First-principles data

monoclinic Y2SnSiO7 (Cm), in the unit cell of Y2GeSiO7 / BLYP+U / hole conductivity effective mass (directional harmonic mean) 3.806 m_e
SnHfSiO6 (P1) / PBE / hole conductivity effective mass (directional harmonic mean) 3.836 m_e